First-principles data

r2SCAN+rVV10 run on Ba1 Bi2 F12 [P-1] finished: principal EFG component V_zz at the Ba site = -4.46 ×10²¹ V/m², asymmetry parameter η of the Ba EFG tensor = 0.70, magnitude of C_Q(Ba) = 25.5 MHz, highest Ba NQR frequency = 13.7 MHz, principal EFG component V_zz at the Bi site = 7.13 ×10²¹ V/m², asymmetry parameter η of the Bi EFG tensor = 0.80
DFT (r2SCAN) run on BaYPd2Ga2 [P-3m1] finished: magnitude of C_Q(Pd) = 146 MHz, highest Pd NQR frequency = 43.9 MHz, principal EFG component V_zz at the Ga site = 12.3 ×10²¹ V/m², asymmetry parameter η of the Ga EFG tensor = 0.00, magnitude of C_Q(Ga) = 50.9 MHz, highest Ga NQR frequency = 25.5 MHz
DFT (r2SCAN) run on Ba2 Bi1 Sn8 [P-1] finished: cell volume per atom = 31.5 Å³ per atom
DFT (r2SCAN) run on Cu3 Ni2 Rh1 [P21/m] finished: Ni 3d PDOS per atom integrated over occupied states = 8.9, DOS-weighted average of E − E_F over occupied Ni 3d states = -1.86 eV, Rh 4d PDOS per atom integrated over occupied states = 8.4, DOS-weighted average of E − E_F over occupied Rh 4d states = -2.83 eV, Cu 3d PDOS per atom integrated over occupied states = 9.8, DOS-weighted average of E − E_F over occupied Cu 3d states = -2.90 eV
DFT (r2SCAN) run on ScCo5Ga7 [Imm2] finished: stiffness matrix element C11 = 247 GPa, stiffness matrix element C12 = 94.7 GPa, stiffness matrix element C13 = 75.0 GPa, stiffness matrix element C22 = 228 GPa, stiffness matrix element C23 = 71.4 GPa, stiffness matrix element C33 = 259 GPa
DFT (r2SCAN) run on Cu1 Na1 Se5 Zr2 [Cmcm] finished: distance to the convex hull = 0.0 meV atom⁻¹, E_coh per atom = 4.59 eV per atom, density ρ = 5.09 g/cm^3
DFT (r2SCAN) run on H5 N1 Pu3 [C2/c] finished: formation energy = -0.78 eV per atom
DFT (r2SCAN) run on Cr1 V11 [Cmmm] finished: distance between nearest vanadium atoms = 2.56 Å, closest V–Cr contact distance = 2.57 Å
r2SCAN+rVV10 run on Br1 Cl1 F1 U1 [R3m] finished: CBM effective mass = 5.40 m_0
hybrid DFT (HSE06) run on Cl6 Cs1 K1 Rh1 [P312] finished: computed band gap E_g = 1.59 eV
DFT (r2SCAN) run on Sn1 Y1 Zn2 [P4/mmm] finished: CIELAB lightness L* = 85, color coordinate a* = -1, color parameter b* = -2, C* = 2
r2SCAN+rVV10 run on Cs4OIBr [P21/m] finished: average net Bader charge per Cs atom = 0.77 e, average net Bader charge per O atom = -1.42 e, average net Bader charge per I atom = -0.83 e, average net Bader charge per Br atom = -0.83 e